Simulation summary

tetragonal BaRh2B2 (space group I4/mmm) by DFT (r2SCAN) -> average linear thermal expansion coefficient at 1000 K 10.0 10⁻⁶/K
chalcopyrite CdSnP2 (space group I-42d) by r2SCAN+rVV10 -> average linear thermal expansion coefficient at 100 K 1.0 10⁻⁶/K, average linear thermal expansion coefficient at 200 K 3.7 10⁻⁶/K, average linear thermal expansion coefficient at 300 K 4.6 10⁻⁶/K, average linear thermal expansion coefficient at 400 K 5.0 10⁻⁶/K, average linear thermal expansion coefficient at 500 K 5.2 10⁻⁶/K, average linear thermal expansion coefficient at 700 K 5.4 10⁻⁶/K
luzonite-type In0.25Ga0.75P by DFT (r2SCAN) -> average linear thermal expansion coefficient at 1000 K 6.4 10⁻⁶/K, average linear thermal expansion coefficient at 1300 K 6.5 10⁻⁶/K
wurtzite-derived Mg2PN3 by DFT (r2SCAN) -> average linear thermal expansion coefficient at 100 K 1.0 10⁻⁶/K, average linear thermal expansion coefficient at 200 K 3.4 10⁻⁶/K, average linear thermal expansion coefficient at 300 K 5.0 10⁻⁶/K, average linear thermal expansion coefficient at 400 K 6.0 10⁻⁶/K, average linear thermal expansion coefficient at 500 K 6.6 10⁻⁶/K, average linear thermal expansion coefficient at 700 K 7.2 10⁻⁶/K
SrZrO3 (space group Pnma) by DFT (r2SCAN) -> average linear thermal expansion coefficient at 1000 K 9.6 10⁻⁶/K, average linear thermal expansion coefficient at 1300 K 9.7 10⁻⁶/K